Simulation summary

the reaction N2H4* → NH2NH* + H* on Mo(110) precovered with 5.3 Cl per nm², 1.12 nm² cell; rev-vdW-DF2 (remark: this method missed its lab check on clean surfaces' barriers; the layer rearranges into a higher form than its reference, and a lower one may exist); activation barrier from the adsorbed reactant: 0.69 eV; reverse activation barrier from the separately adsorbed products: 1.59 eV; energy of the transition state less that on the clean surface, both relative to the gas: 0.38 eV
*C₂H₆ → *C₂H₅ + *H on Ni₂Al₃(101̄1) (Al-terminated); r2SCAN+rVV10//rev-vdW-DF2 (remark: the same calculation in rev-vdW-DF2 missed its lab check); activation barrier from the adsorbed reactant: 1.11 eV; energy of the transition state relative to the gas-phase reactant: 0.88 eV
CH₃CH₂OH* → CH₃CH₂O* + H* on Ir(111) already carrying 7.8 × 10¹⁴ CO/cm², surface cell area 1.03 nm²; optB88-vdW//rev-vdW-DF2 (remark: the same calculation in rev-vdW-DF2 missed its lab check on clean surfaces' barriers; the layer rearranges into a higher form than its reference, and a lower one may exist); activation barrier from the adsorbed reactant: 0.80 eV; reverse activation barrier from the separately adsorbed products: 0.59 eV; energy of the transition state less that on the clean surface, both relative to the gas: 0.25 eV
formation of AlCl₂* and Cl* from AlCl₃* on the Al/Ni-terminated NiAl(110) slab with PF₃ preadsorbed at a surface density of 3.2 nm⁻², surface cell area 0.94 nm²; r2SCAN+rVV10//rev-vdW-DF2 (remark: the same calculation in rev-vdW-DF2 missed its lab check on clean surfaces' barriers); activation barrier from the adsorbed reactant: 0.32 eV; energy of the transition state relative to the gas-phase reactant: -1.32 eV; energy of the transition state less that on the clean surface, both relative to the gas: 0.19 eV
reaction Al(N(CH3)2)2(iPr-amd)* → Al(N(CH3)2)(iPr-amd)* + N(CH3)2* on Al/Cu-terminated η2-CuAl(001) (axes b < c < a), iPr-amd: N,N'-diisopropylacetamidinate; r2SCAN+rVV10//rev-vdW-DF2 (remark: the same calculation in rev-vdW-DF2 missed its lab check); activation barrier from the adsorbed reactant: 0.52 eV; energy of the transition state relative to the gas-phase reactant: -2.33 eV
Al(CH₃)₂Cl* → Al(CH₃)₂* + Cl* step on an Al₃Sc(111) slab with Al/Sc termination and 2.5 acac per nm² already adsorbed, 2.03 nm² cell, acac: acetylacetonate; optB88-vdW//rev-vdW-DF2 (remark: the same calculation in rev-vdW-DF2 missed its lab check on clean surfaces' barriers; the barrier may be too high, as the path starts above the reactants' lowest state); activation barrier from the adsorbed reactant: 0.79 eV; energy of the transition state relative to the gas-phase reactant: -0.69 eV
Si transfer from adsorbed SiN(CH₃)₂ to the Co/Si-terminated CoSi₂(110) surface to give N(CH₃)₂* and Si*; optB88-vdW//rev-vdW-DF2 (remark: the same calculation in rev-vdW-DF2 missed its lab check); activation barrier from the adsorbed reactant: 0.94 eV
*SiBr₃I → *SiBr₂I + *Br on Mo₅Si₃(110) (Si-terminated); RPBE//rev-vdW-DF2 (remark: DFT didn't follow the whole path; the reactant is unbound in this method, so this means little); activation barrier from the adsorbed reactant: 0.19 eV
AlCl₃(ads) → AlCl₂(ads) + Cl(ads) on Al₃Ta(110) (Al termination, I precoverage 5.7 nm⁻²), surface cell area 1.4 nm²; rev-vdW-DF2 (remark: this method missed its lab check on clean surfaces' barriers); activation barrier from the adsorbed reactant: 0.57 eV
the reaction Si3H8* → SiH3SiHSiH3* + H* on Si-terminated tetragonal WSi2(112) precovered with 4.8 CH3 per nm², 1.24 nm² cell; RPBE//rev-vdW-DF2 (remark: the barrier may be too high, as the path starts above the reactants' lowest state; the surface itself rearranges; the layer rearranges into a higher form than its reference, and a lower one may exist; the reactant is unbound in this method, so this means little); activation barrier from the adsorbed reactant: 2.16 eV
the reaction CCHC(CC)CC* → CCHCCC* + C2* on Al/Ru-terminated RuAl(110); RPBE//rev-vdW-DF2; activation barrier from the adsorbed reactant: 1.16 eV
decomposition of CH₃CH₂OH* into CH₃CH₂O* and H* over Rh(111) with MeCp preadsorbed at 1.9 × 10¹⁴ cm⁻², surface cell area 1.57 nm²; rev-vdW-DF2 (remark: this method missed its lab check on clean surfaces' barriers); activation barrier from the adsorbed reactant: 0.61 eV; reverse activation barrier from the separately adsorbed products: 0.77 eV